## H1 Na1 Se1 (#107)
rev-vdW-DF2 results
average volume per atom: 22.1 Å³ per atom